Computed values

CuRbI2Br6 (P-1) by r2SCAN+rVV10 → theoretical direct gap E_g^dir 0.41 eV, theoretical E_g^SOC 0.26 eV